{"formula": "the gas-phase dissociative ionization e⁻ + NiCl2(OMe2) → NiCl2⁺ + Me2O + 2 e⁻", "xc": "PBE0-D3(BJ)//ωB97X-D3(BJ)", "remark": "not checked against measurements; a ground state's spin is unsure", "thermodynamic threshold (T = 0 K) [eV]": 12.11}
{"formula": "amorphous Al2O3 with 7.2 OH per nm²", "case": "1-octanethiol adsorbed, 2.22 nm² cell", "xc": "transition-state theory on HSE06-D3(BJ)//r²SCAN+rVV10", "remark": "not checked against measurements; one patch of a glass that a learned potential made; the slab has a lower form", "molecular desorption activation energy from the local Arrhenius slope at 250 °C [eV]": 1.29, "decadic logarithm of the molecular desorption rate constant in s⁻¹ at 150 °C": 4.0, "decadic logarithm of the molecular desorption rate constant in s⁻¹ at 250 °C": 7.0, "decadic logarithm of the molecular desorption rate constant in s⁻¹ at 350 °C": 9.0, "decadic logarithm of the molecular desorption rate constant in s⁻¹ at 450 °C": 10.4}
{"formula": "CdI2-type VI₂", "xc": "rev-vdW-DF2", "remark": "not checked against measurements; open d shells are described poorly without a U", "formation energy (from solid V and I₂ gas) [eV per atom]": -0.73}
{"formula": "C54 TiSi₂", "case": "V_Si-mediated Ge_Si diffusion, path: the lowest for long-range travel along one line", "xc": "RPBE", "remark": "a rival form or path lies close; not checked against measurements", "ΔP_min, lowest principal value of the transition-state elastic dipole tensor less the orientational average of the ground-state one (P > 0 for expansion) [eV]": -2.9, "middle eigenvalue of ΔP = P_saddle − ⟨P_ground state⟩, with ⟨ ⟩ the average over orientations (positive for lattice expansion) [eV]": 2.5, "largest eigenvalue of ΔP_ij = P_ij(saddle) − ⟨P_ij(ground state)⟩ averaged over orientations (positive for lattice expansion) [eV]": 5.1}
{"formula": "gas-phase dissociative ionization e⁻ + AsH2(NHMe) → AsH2⁺ + NHMe + 2 e⁻", "xc": "PBE0-D3(BJ)//ωB97X-D3(BJ)", "remark": "not checked against measurements", "thermodynamic threshold (T = 0 K) [eV]": 11.92}
{"formula": "gas-phase reaction NbF5 + NH3 → NbF4(NH2) + HF", "xc": "CCSD(T)//PBE0-D3(BJ)", "remark": "not checked against measurements", "enthalpy change of the reaction at 298 K [kJ/mol]": 45.4}
{"formula": "amorphous In-Ga-Zn oxide (In:Ga:Zn = 1:3:2)", "case": "O atom (bonded to 1 In and 2 Ga; 3.16 Å from the defect) at an O vacancy (charge +2; the missing O was bonded to 1 In, 1 Ga and 1 Zn; nearest metals In at 2.2 Å, Ga at 2.5 Å, Zn at 2.7 Å, Zn at 3.0 Å and Ga at 3.8 Å)", "xc": "r2SCAN", "remark": "such values missed their lab check; a learned potential made the glass; includes a lasting rearrangement of the glass", "NQCC C_Q for ¹⁷O [MHz]": 5.56, "quadrupolar asymmetry parameter η_Q": 0.49}
{"formula": "amorphous SiO₂ with a surface Si-CH₃ density of 4.1 nm⁻²", "case": "C atom (in a molecule with no bond to the surface; bonded to H, O and C) of intact adsorbed benzaldehyde, coverage 0.69 per nm²", "xc": "r²SCAN ΔSCF on r²SCAN+rVV10 geometries", "remark": "not checked against measurements; one small patch, and a learned potential made the glass; at best metastable, as a reacted form is lower", "core-level C 1s binding-energy shift (relative to C bonded to H, O and C in gaseous benzaldehyde) [eV]": -1.21, "initial-state part of the C 1s shift (relative to C bonded to H, O and C in gaseous benzaldehyde) [eV]": -0.22, "final-state (screening) part of the C 1s shift (relative to C bonded to H, O and C in gaseous benzaldehyde) [eV]": -0.99}